Computed values

Task: estimate the r2SCAN result for Ni3Ge (space group P63/mmc).
Answer: resistivity times mean free path along worst axis 20.9 ×10⁻¹⁶ Ω m²

Q: What does r2SCAN+rVV10 give for Ag₃Ba₂Bi₄In (space group P-4m2)?
A: The plasma frequency is 4.13 eV, the rms Fermi velocity is 9.34 ×10⁵ m/s, the resistivity times mean free path is 28.2 ×10⁻¹⁶ Ω m², the lowest plasma frequency is 0.48 eV, the highest plasma frequency is 5.05 eV and the resistivity times mean free path along best axis is 19.0 ×10⁻¹⁶ Ω m².

Q: What does r2SCAN give for ThSn2O6 (space group C2/m)?
A: The distance to the next valence band is 0.11 eV.

Task: estimate the r2SCAN result for LaPdZnSi2 (space group I-4m2).
Answer: elastic constant (C11) 190 GPa, elastic constant (C12) 60.8 GPa, elastic constant (C13) 81.1 GPa, elastic constant (C33) 192 GPa, elastic constant (C44) 84.2 GPa and elastic constant (C66) 55.0 GPa

Task: estimate the r2SCAN result for CuSe₄Ta₄Te₄ (space group F-43m).
Answer: shear modulus 17.9 GPa, Young's modulus 49.3 GPa, Poisson ratio 0.38, density 8.38 g/cm³, hydrostatic bulk modulus 66.6 GPa and universal anisotropy index 0.23

Task: estimate the r2SCAN result for Ti4C2BiSb (space group P-6m2).
Answer: volume 15 Å³ per atom

Task: estimate the r2SCAN with spin–orbit coupling result for Rb4CaU3S12 (space group Im-3m).
Answer: valence split off energy 0.046 eV, valence spin splitting 0.00 meV, valence spin splitting coefficient α 0.00 eV Å, conduction spin splitting 0.00 meV and conduction spin splitting coefficient α 0.00 eV Å

Task: estimate the HSE06 result for FeO₂₄P₆Sb₂Ti₃ (space group R3).
Answer: calculated band gap 1.8 eV

Task: estimate the r2SCAN result for ordered Ba₀.₇₅Ca₀.₂₅Ag (space group P4/mmm).
Answer: wavelength (dip in reflectance) 630 nm and reflectance (dip in reflectance) 34 %

Task: estimate the r2SCAN result for Ag₂Ca₂Zn (space group P4/mbm).
Answer: reflectance (450 nm) 71 %, reflectance (550 nm) 73 %, reflectance (633 nm) 77 % and reflectance (650 nm) 78 %

Task: estimate the r2SCAN+rVV10 result for Br₄CeH₂Y (space group P-6m2).
Answer: field gradient Vzz (Y) 4.69 ×10²¹ V/m² and field gradient's asymmetry (Y) 0.03

Q: What does r2SCAN+rVV10 shifted to the HSE06 gap give for AlInSeTe₃Zn (space group P1)?
A: The calculated onset above band gap is 0.12 eV, the onset of direct absorption at 10 per μm is 2.62 eV, the direct absorption at 589 nm is 0.30 per μm and the efficiency of an ideal solar cell 0.5 μm thick by direct absorption is 18.0 %.